## monoclinic Cr1 F5 Ni1 [No. 15]
AK13 results
net spin moment: 0.71 μB per atom

## MnMo7 [P4/mmm]
DFT-PBEsol results
net spin moment: 0.17 μB per atom

## CoNi4 [R-3m], +1.2% uniaxial strain along [0001]
r2SCAN-L results
net spin moment: 0.86 μB per atom

## BaCoC2O6 [R-3m]
r2SCAN-L results
net spin moment: 0.30 μB per atom

## triclinic MnC18N5H16O4 [No. 2], +3% uniaxial strain parallel to [001]
LDA+U results
net spin moment: 0.09 μB per atom

## FeIr2Co [Pmmn]
PBEsol+SOC results
net spin moment: 0.60 μB per atom

## tetragonal Co1 Ta1 [No. 123], lattice parameters set to TaPd values
DFT-HSE06 results
net spin moment: 0.79 μB per atom

## RuNi2Pt2Pd [P4/mmm], -1% biaxial strain in the (001) plane
HSEsol results
net spin moment: 0.53 μB per atom

## tetragonal Eu2 Hg10 Ni1 [No. 139]
PBE+U results
net spin moment: 1.11 μB per atom

## monoclinic Hf2 S5 Se1 V1 [No. 8], at p = 2 GPa
TM results
net spin moment: 0.12 μB per atom

## monoclinic Mn1 Se3 Ta1 [No. 11], at p = 1 GPa
r2SCAN+rVV10 results
net spin moment: 0.00 μB per atom

## Fe6Co2MnNi [P4mm]
DFT-HSE06 results
remark: doubtful: the cell isn't fully relaxed
net spin moment: 2.61 μB per atom

## orthorhombic Ni1 Pd2 [No. 62], ferromagnetic (010) planes stacked antiferromagnetically
DFT-r2SCAN results
remark: doubtful
net spin moment: 0.00 μB per atom

## Zr2OsCo [R-3m], -3% biaxial strain in the (110) plane
DFT-r2SCAN results
remark: not the ground state
net spin moment: 0.00 μB per atom

## Ba2LuRuO6 [Fm-3m], started as R-3
rSCAN results
remark: not the ground state
net spin moment: 0.30 μB per atom

## tetragonal Au1 Cr1 N1 Ni2 [No. 123]
AM05 results
remark: not the ground state
net spin moment: 0.51 μB per atom

## VO2 [P21/c]
DFT-PBEsol results
net spin moment: 0.33 μB per atom

## orthorhombic Mg1 O3 V1 [No. 63], (100) biaxial strain, ε = +0.8%
vdW-DF2 results
net spin moment: 0.20 μB per atom

## cubic Pr3 Sn1 [No. 221]
DFT-PBEsol results
net spin moment: 2.01 μB per atom

## hexagonal Laves phase Mn2Co3Ge
DFT-r2SCAN results
net spin moment: 2.14 μB per atom

## rhombohedral Br6 Mn1 Sr2 [No. 148], lattice parameters set to Ca2MnBr6 values
rev-vdW-DF2 results
net spin moment: 0.56 μB per atom

## tetragonal Co2 Ni1 Pd1 [No. 129]
DFT-r2SCAN results
net spin moment: 1.21 μB per atom

## monoclinic Co1 Ir5 [No. 12], magnetic configuration: parallel
rev-vdW-DF2 results
net spin moment: 0.13 μB per atom

## orthorhombic Br1 O2 U1 [No. 63], +2.4% uniaxial strain parallel to [100]
LDA+U+SOC results
net spin moment: 0.07 μB per atom

## tetragonal Ag3 V1 [No. 139]
DFT-PBEsol results
remark: not the ground state
net spin moment: 0.68 μB per atom

## tetragonal Mn5 Se1 Te4 [No. 119], ferromagnetically ordered
mBEEF results
net spin moment: 2.50 μB per atom

## Fe3CoMnNi [P4mm], +1.6% biaxial strain in the (001) plane, other dimensions held
rMS-RPBEl results
net spin moment: 1.94 μB per atom

## tetragonal Al1 N1 Sm1 Ti2 [No. 123], at p = 3 GPa
DFT-PBEsol results
net spin moment: 1.19 μB per atom

## tetragonal Fe1 Nb2 Ni9 [No. 123], lattice parameters set to Zr2FeNi9 values
DFT-r2SCAN results
net spin moment: 0.40 μB per atom

## monoclinic Fe1 P1 S4 [No. 12], lattice parameters set to FePSe4 values
DFT (LDA) results
net spin moment: 0.16 μB per atom

## rambergite (MnS), at p = 0.5 GPa
DFT-r2SCAN results
remark: not the ground state
net spin moment: 2.50 μB per atom

## MnPtSe4 [C2/m]
BEEF-vdW results
remark: doubtful: it relaxed to a cell whose proportions differ from the given one's by over 8%
net spin moment: 0.50 μB per atom